Calculated properties

| Compound | Space group | Case | Functional | Remark | Result | experiment |
|---|---|---|---|---|---|---|
| orthorhombic Zn₂VO₄ | Imma, No. 74 | Au_Zn (4-fold site), site fraction 1/8 | N12 | - | total magnetic moment per cell 2.999 μB; largest atomic spin magnetic moment 0.790 μB | - |
| orthorhombic La₂AgCu | Pmc2₁, No. 26 | (110) facet, 3.7 Å thick film | WC | - | density of states within about 0.2 eV of the Fermi energy 1.504 states/eV per atom | - |
| cubic MgIrAgIn | F-43m, No. 216 | (110) facet, 6.8 Å thick film | DFT (LDA) | doubtful | density of states within about 0.2 eV of the Fermi energy 0.497 states/eV per atom | - |
| TeOSe | P21/m | P substituting for Se, 1 in 8 | HSE06+D3(BJ) | doubtful: it includes the strain energy of another functional's geometry | substitution energy 1.63 eV | - |
| tetragonal AgGaTe₂ | I-42d, No. 122 | Ni_Ag, site fraction 1/8 | HSEsol | doubtful: the step to a band edge, which was taken from another method's bands, may not hold here | computed largest gap near EF 1.013 eV; computed electronic gap between occupied and empty levels 1.013 eV | undoped AgGaTe2 (chalcopyrite, I-42d): band gap = 1.32 eV (300 K) |
| rhombohedral In₅NAs₃Sb | R3m, No. 160 | Te_Sb, site fraction 1/4 | r2SCAN+SOC | doubtful: it includes the strain energy of another functional's geometry | substitution energy -0.50 eV | - |
| InB4Sb5 | Cm | neutral B vacancy (site 1 of 2), 30-atom cell, from the pure elements | r2SCAN+SOC | doubtful: it includes the strain energy of another functional's geometry | formation enthalpy -0.36 eV | - |
| hexagonal BaAuO₂ | P6₃/mmc, No. 194 | (11-20) facet, 8.4 Å thick film | DFT-r2SCAN | doubtful: a missing or small moment may come from starting with too little spin, or none | density of states within about 0.2 eV of the Fermi energy 1.649 states/eV per atom | - |
| Fr2AgInCl6 | Fm-3m | O substituting for Cl, 1 in 24 | r2SCAN+D3(BJ)-ATM | - | total magnetic moment per cell 0.999 μB; largest atomic spin magnetic moment 0.552 μB | - |
| orthorhombic LaZnAl | Pnma, No. 62 | V_Al×, 24-atom supercell | DFT-PBEsol | - | density of states within about 0.4 eV of the Fermi energy 0.670 states/eV per atom | - |
| CaScPt2Al | I-4m2 | neutral Al vacancy, 45-atom cell | DFT-r2SCAN | - | density of states within about 0.4 eV of the Fermi energy 0.529 states/eV per atom | - |
| cubic ZrFeCo₄ | F-43m, No. 216 | - | PBEsol+DMFT | - | largest paramagnetic-state d-shell local moment at long times 2.629 μB; largest instantaneous d-shell magnetic moment 2.814 μB | - |
| monoclinic RhAsP | P2₁, No. 4 | - | DFT-PBEsol | - | bulk elastic modulus 168 GPa | - |
| cubic La₆In₂NO | Fm-3m, No. 225 | V_O×, 40-atom supercell | DFT-r2SCAN | - | mean outward relaxation of the nearest neighbours around the defect 0.061 angstrom; maximum host-atom displacement 0.061 angstrom | - |
| hexagonal V₄AgGaC₂ | P-6m2, No. 187 | - | HSE12 | - | computed energy gap 0.00 eV | - |
| rhombohedral NaScIn₂Cl₆ | R3, No. 146 | Inᵢ×, 30-atom supercell | DFT-r2SCAN | - | maximum host-atom displacement 0.910 angstrom | - |
| tetragonal Yb₂NbAsO₈ | I-4m2, No. 119 | - | DFT-HSE06 | - | Hill-averaged shear modulus GH 56.61 GPa; Hill Young's modulus EH 150.7 GPa; energy relative to the composition-weighted average of YbNbO₄ and YbAsO₄ in their I41/amd forms 2.713 meV/atom; VRH Poisson's ratio 0.331; longitudinal sound velocity vl (polycrystalline) 5.773 km s⁻¹; transverse sound velocity vt of the polycrystalline aggregate 2.901 km s⁻¹ | - |
| hexagonal Fe₃As | P6₃/mmc, No. 194 | (0001) facet, 8.4 Å thick film | DFT-PBEsol | - | surface energy 1.41 J m⁻² | - |
| rhombohedral BaSrZnAl | R3m, No. 160 | (11-20) facet, 6.7 Å thick film | DFT (LDA) | - | density of states within about 0.2 eV of the Fermi energy 1.207 states/eV per atom | - |
| monoclinic Co₂Pd₂Ni₅ | C2/m, No. 12 | - | EAM (force field) | - | Hill-averaged shear modulus GH 59.48 GPa; Hill Young's modulus EH 159.0 GPa; highest zone-center phonon frequency of the computed cell 267.2 cm-1; VRH Poisson's ratio 0.337; longitudinal sound velocity vl (polycrystalline) 5.004 km s⁻¹; transverse sound velocity vt of the polycrystalline aggregate 2.484 km s⁻¹ | - |
| tetragonal Ti₂MoAl | P4/mmm, No. 123 | (110) facet, 9.1 Å thick film | rev-vdW-DF2 | - | density of states within about 0.2 eV of the Fermi energy 1.104 states/eV per atom | - |
| hexagonal RuNi₂Cu | P-6m2, No. 187 | Ru_Cu×, 36-atom supercell | DFT-PBEsol | doubtful | total magnetic moment per cell 2.086 μB | - |
| LaIn3Bi2 | C2/c | - | optPBE-vdW | doubtful: it includes the strain energy of another functional's geometry | formation enthalpy -0.31 eV/atom | - |
| orthorhombic ScPtGe | Pnma, No. 62 | Pd_Pt, site fraction 1/8 | DFT-r2SCAN | - | density of states within about 0.4 eV of the Fermi energy 0.382 states/eV per atom | - |
| triclinic MgMn₂P₂O₈F₂ | P1, No. 1 | V_Mn× (site 2 of 2), 30-atom supercell | LAK | - | total magnetic moment per cell 9 μB; largest atomic spin magnetic moment 2.972 μB | - |
| tetragonal AgHg₂BSe₄ | I-4, No. 82 | Mg_Ag, site fraction 1/4 | PBEsol+D3(BJ) | doubtful: it includes the strain energy of another functional's geometry | substitution energy -1.64 eV | - |
| wolframite-type MgMoO4 | P2/c | Pb substituting for Mo, 1 in 4 | MS0 | - | total magnetic moment per cell 2 μB; largest atomic spin magnetic moment 0.683 μB | - |
| UCoSn | P-62m | (10-10) surface, 6.0 Å film | DFT-PBEsol | - | film thickness (nucleus to nucleus) 4.620 angstrom | - |
| monoclinic Mg₃Sn₂ZnO₆ | Pm, No. 6 | F_O (next to 1 Mg and 3 Sn), site fraction 1/24 | DFT (LDA) | doubtful: it includes the strain energy of another functional's geometry | substitution energy 0.00 eV | - |
| rhombohedral SrBi₂TiO₆ | R3, No. 146 | - | rMS-RPBEl | doubtful: it includes the strain energy of another functional's geometry | formation enthalpy -1.90 eV/atom | - |
| tetragonal Nb₂Au | P4/nmm, No. 129 | (100) facet, 8.4 Å thick film | DFT-r2SCAN | - | density of states within about 0.2 eV of the Fermi energy 0.677 states/eV per atom | - |
| rhombohedral KHS | R3m, No. 160 | (11-20) facet, 12.3 Å thick film | DFT-PBEsol | doubtful: this method may have relaxed the cell to another structure than the given one | surface energy 0.22 J m⁻² | - |